Simulation summary

Task: estimate the r2SCAN result for TiMoVO6 (P-31c).
Answer: density of states within about 0.4 eV of the Fermi level 0.348 states/eV per atom, spin polarisation near the Fermi level 97.63 % and largest spin moment on one atom 1.553 μB

Q: What does PBEsol give for Y3Os2Au (P4/mmm)?
A: The elastic constant C33 is 158.1 GPa, the elastic constant C44 is 52.70 GPa, the Poisson's ratio (Hill average) is 0.320, the longitudinal speed of sound in a polycrystal is 4.013 km/s, the transverse speed of sound in a polycrystal is 2.067 km/s and the elastic Debye temperature is 253.2 K.